Simulation summary

Formula; Space group; System; Theory; Remark; Result
LiLuOS; P4/nmm; -; DFT-PBEsol; without LO-TO splitting; top zone-centre optical mode 575 cm^-1
MgVO3; Cmcm; biaxially strained by -0.8% in the (100) plane; PBEsol+DMFT; -; "largest long-lived d-shell local moment in the paramagnetic state 1.008 μ_B; largest instantaneous d-shell magnetic moment 1.585 μ_B"
AuIrS2; R-3m; -2% uniaxial strain along [0001]; DFT-PBEsol; -; "strain energy 6.058 meV/atom; axial stress under uniaxial loading (tensile positive) -5.113 GPa"
ZrCu2Hg; Fm-3m; on the lattice of ZrCu2Zn; DFT-PBEsol; -; lowest optical-branch frequency at the BZ center (negative for an imaginary mode) 160.3 cm^-1
SrTiPd2Al; I-4m2; -; MACE-MPA-0 (machine-learned potential); -; lowest optical-branch frequency at the BZ center (negative for an imaginary mode) 98.48 cm^-1
LaThN2I; P2_1/m; at p = 1 GPa; DFT-PBEsol; -; cell volume per atom 24.4 Å3/atom
Mg2Si2P3Sb; C2; -; GW (G₀W₀@LDA); -; computed E_g 1.54 eV
ordered Cd0.5Zn0.5Te; R3m; -; DD-r2SCANH; -; computed minimum direct energy gap 1.766 eV
Rb2AgAlCl6; Fm-3m; -; PBEsol+D3(BJ); -; cell volume per atom 24.4 Å3/atom
Y2Ag5PtP2; Fmm2; -; DFT-r2SCAN; -; "DOS within ~0.4 eV of E_F 0.292 states/eV per atom; frequency of the highest optical mode at Γ in the computed cell 331.5 cm^-1; E_mix (ref. YPt3P and YAg3P, both P4mm) 16.00 meV/atom"
ScTiRe4; F-43m; -; SOGGA; -; cell volume per atom 16.3 Å3/atom
Sc2InAlN4; Pm; +2% uniaxial strain along [010], other dimensions held; mTASK; -; computed E_g 2.83 eV
Sc2TiInO; P4/mmm; at the lattice parameters of Sc2TiAlO; DFT-r2SCAN; -; "DOS within ~0.2 eV of E_F 0.652 states/eV per atom; spin polarisation in the vicinity of the Fermi level 10.32 %; largest atomic spin magnetic moment 0.646 μ_B"
ordered Ba0.5Ca0.5S; R-3m; -; DFT-HSE06; -; "lattice parameter a 4.272 Å; cell length c 21.08 Å; theoretical density 3.611 g/cc; avg. NN distance r_NN 2.979 Å; minimum first-shell distance around Ca 2.925 Å; longest center-to-vertex distance in the Ca coordination polyhedron 2.925 Å"
ScZrGe; P4/nmm; -; DFT-PBEsol; -; "DOS within ~0.2 eV of E_F 0.786 states/eV per atom; Drude plasma energy ħω_p averaged over directions 3.342 eV; basal-plane Drude plasma energy ħω_p 3.706 eV; ħω_p,c 2.456 eV; orientation-averaged ρλ product 15.51 10⁻¹⁶ Ω m²; ρλ figure of merit for basal-plane transport 12.98 10⁻¹⁶ Ω m²"
Zr2BS; P6_3/mmc; -; MACE-MPA-0 (machine-learned potential); -; cell volume per atom 16.5 Å3/atom
ordered SnS0.4Te0.6; Cm; -; DFT-PBEsol; -; cell volume per atom 27.8 Å3/atom
Ca3Pd2; Immm; -; DFT-HSE06; -; DOS within ~0.2 eV of E_F 0.395 states/eV per atom
Tl2PdHgCl6; C2/m; -; DFT-PBEsol; -; θ_D from elastic constants 111.7 K
Ga4AlAsP4; R3m; -; rev-vdW-DF2; -; CBM effective mass 0.12 m₀
Ti2IrCo5; Amm2; -; DFT-r2SCAN; -; cell volume per atom 11.8 Å3/atom
MgZn3S2SeTe; Pm; -; DFT-r2SCAN; -; "theoretical density 4.368 g/cc; avg. NN distance r_NN 2.422 Å; lattice parameter a 6.636 Å; unit-cell parameter b 4.012 Å; cell length c 7.013 Å; conventional unit cell angle β 90.60 °"
MgCd2Te3; P3m1; -; GAM; -; heat of formation -0.41 eV/atom
Sr3SSe2; P-3m1; +1% uniaxial strain along [1-100]; WC; -; computed minimum direct energy gap 2.672 eV